{"formula": "KI(100)/Si(100) interface", "xc": "r2SCAN+rVV10", "ideal work of separation [J m-2]": 0.272, "shortest nearest-neighbor distance across the interface [Å]": 2.66, "interface dipole potential step ΔV [eV]": -1.09}
{"formula": "KInTe2(100)/hexagonal CdS(0001)A interface", "xc": "r2SCAN+rVV10", "ideal work of separation [J m-2]": 0.540, "shortest nearest-neighbor distance across the interface [Å]": 2.90, "interface dipole potential step ΔV [eV]": -0.427}
{"formula": "La2Pd2O5(100)/hexagonal MoS2(0001) interface", "xc": "r2SCAN+rVV10", "ideal work of separation [J m-2]": 0.453, "shortest nearest-neighbor distance across the interface [Å]": 2.80, "interface dipole potential step ΔV [eV]": -0.464}
{"formula": "Y2BiO2(103)/TiTc(110) interface", "xc": "r2SCAN+rVV10", "ideal work of separation [J m-2]": 2.26, "shortest nearest-neighbor distance across the interface [Å]": 2.05, "contact potential difference (CPD) [eV]": -0.592}
{"formula": "Pt2Si(112)/rhombohedral MoS2(0001) interface", "xc": "r2SCAN+rVV10", "remark": "this method failed a lab check: work of separation", "ideal work of separation [J m-2]": 0.652}
{"formula": "NiGe(101)/Zn3P2(101) interface", "xc": "r2SCAN+rVV10", "remark": "this method failed a lab check: work of separation", "ideal work of separation [J m-2]": 1.53}
{"formula": "Al(100)/PaN(100) interface", "xc": "r2SCAN+rVV10", "ideal work of separation [J m-2]": 2.11, "shortest nearest-neighbor distance across the interface [Å]": 1.99, "contact potential difference (CPD) [eV]": 1.57}
{"formula": "Au(100)/MoC(10-10) interface, lattice match 3", "xc": "r2SCAN+rVV10", "ideal work of separation [J m-2]": 2.86, "shortest nearest-neighbor distance across the interface [Å]": 2.16, "contact potential difference (CPD) [eV]": -0.228}
{"formula": "Pd5B2(100)/RbNdS2(10-14) interface", "xc": "r2SCAN+rVV10", "remark": "this method failed a lab check: work of separation", "ideal work of separation [J m-2]": 1.15}
{"formula": "W5Si3(110)/BaF2(110) interface", "xc": "r2SCAN+rVV10", "remark": "this method failed a lab check: work of separation", "ideal work of separation [J m-2]": 0.846}
{"formula": "P63/mmc NbSe2(0001) on Pmn21 Ag3AsS4(110)", "xc": "r2SCAN+rVV10", "remark": "this method failed a lab check: work of separation", "ideal work of separation [J m-2]": 0.291}
{"formula": "Co2MnSn(110)/Co2MnGa(110) interface", "xc": "r2SCAN+rVV10", "ideal work of separation [J m-2]": 4.51, "shortest nearest-neighbor distance across the interface [Å]": 2.46, "contact potential difference (CPD) [eV]": -0.244}
{"formula": "TbZn(100)/LaCd(100) interface", "xc": "r2SCAN+rVV10", "ideal work of separation [J m-2]": 2.24, "shortest nearest-neighbor distance across the interface [Å]": 2.56, "contact potential difference (CPD) [eV]": 0.434}
{"formula": "rhombohedral BaTiO3(11-20)/InN(11-20) interface", "xc": "r2SCAN+rVV10", "ideal work of separation [J m-2]": 1.27, "shortest nearest-neighbor distance across the interface [Å]": 2.10, "interface dipole potential step ΔV [eV]": -0.897}
{"formula": "Ga2AsP(100) [zincblende (110)]/AlF3(10-14) interface", "xc": "r2SCAN+rVV10", "ideal work of separation [J m-2]": 0.723, "shortest nearest-neighbor distance across the interface [Å]": 1.97, "interface dipole potential step ΔV [eV]": -1.62}
{"formula": "CsS(011)/CdTe(110) interface", "xc": "r2SCAN+rVV10", "ideal work of separation [J m-2]": 0.172, "shortest nearest-neighbor distance across the interface [Å]": 3.66, "interface dipole potential step ΔV [eV]": -0.903}
{"formula": "BeS(110)/trigonal SiO2(01-11) interface", "xc": "r2SCAN+rVV10", "ideal work of separation [J m-2]": 0.601, "shortest nearest-neighbor distance across the interface [Å]": 1.50, "interface dipole potential step ΔV [eV]": -0.395}
{"formula": "KF(100)/CuInS2(110) interface", "xc": "r2SCAN+rVV10", "ideal work of separation [J m-2]": 0.420, "shortest nearest-neighbor distance across the interface [Å]": 2.13, "interface dipole potential step ΔV [eV]": -2.98}
{"formula": "HfN(100)/SnF4(001) interface", "xc": "r2SCAN+rVV10", "remark": "this method failed a lab check: work of separation", "ideal work of separation [J m-2]": 2.72}
{"formula": "Rh(110)/InBr(110) interface", "xc": "r2SCAN+rVV10", "remark": "this method failed a lab check: work of separation", "ideal work of separation [J m-2]": 1.91}
{"formula": "MgCu2(100)/BaO(100) interface", "xc": "r2SCAN+rVV10", "remark": "this method failed a lab check: work of separation", "ideal work of separation [J m-2]": 0.930}
{"formula": "ScAl3N4(010) [wurtzite (11-20)]/CuGaSe2(103) interface", "xc": "r2SCAN+rVV10", "ideal work of separation [J m-2]": 0.874, "shortest nearest-neighbor distance across the interface [Å]": 1.93, "interface dipole potential step ΔV [eV]": -1.17}
{"formula": "OsAs2(010)/rhombohedral Al2O3(11-23) interface", "xc": "r2SCAN+rVV10", "ideal work of separation [J m-2]": 0.788, "shortest nearest-neighbor distance across the interface [Å]": 1.88, "interface dipole potential step ΔV [eV]": 0.167}
{"formula": "ZnTe(100)/NiO(100) interface", "xc": "r2SCAN+rVV10", "ideal work of separation [J m-2]": 0.914, "shortest nearest-neighbor distance across the interface [Å]": 2.01, "interface dipole potential step ΔV [eV]": 0.756}
{"formula": "Fm-3m HgF2(111) on P63/mmc MoTe2(0001)", "xc": "r2SCAN+rVV10", "ideal work of separation [J m-2]": 0.607, "shortest nearest-neighbor distance across the interface [Å]": 2.73, "interface dipole potential step ΔV [eV]": 1.23}
{"formula": "LiPb(11-20)/LaCu2(10-11) interface", "xc": "r2SCAN+rVV10", "ideal work of separation [J m-2]": 1.41, "shortest nearest-neighbor distance across the interface [Å]": 2.58, "contact potential difference (CPD) [eV]": 0.651}
{"formula": "Pm-3m SrHg(110) on F-43m BAs(110)", "xc": "r2SCAN+rVV10", "remark": "this method failed a lab check: work of separation", "ideal work of separation [J m-2]": 1.40}
{"formula": "Ir(111) on CuAlO2(01−12) (delafossite structure)", "xc": "r2SCAN+rVV10", "remark": "this method failed a lab check: a work of adhesion's change between two substrates", "ideal work of separation [J m-2]": 1.46, "work of adhesion W_ad (at most 2γ_metal) [J m-2]": 1.46, "contact angle (CA) [deg]": 120}
{"formula": "ScPd3(100)/RuO2(110) interface", "xc": "r2SCAN+rVV10", "ideal work of separation [J m-2]": 3.20, "shortest nearest-neighbor distance across the interface [Å]": 2.04, "contact potential difference (CPD) [eV]": -1.34}
{"formula": "Ir(111)/hexagonal CdSe(10-10) interface", "xc": "r2SCAN+rVV10", "remark": "this method failed a lab check: work of separation", "ideal work of separation [J m-2]": 1.55}
{"formula": "Im-3m Nb(110) on Fm-3m NiSi2(110)", "xc": "r2SCAN+rVV10", "ideal work of separation [J m-2]": 4.02, "shortest nearest-neighbor distance across the interface [Å]": 2.52, "contact potential difference (CPD) [eV]": -0.0267}
{"formula": "P42/mnm IrO2(110) on P63/mmc GaSe(0001)", "xc": "r2SCAN+rVV10", "remark": "this method failed a lab check: work of separation", "ideal work of separation [J m-2]": 0.405}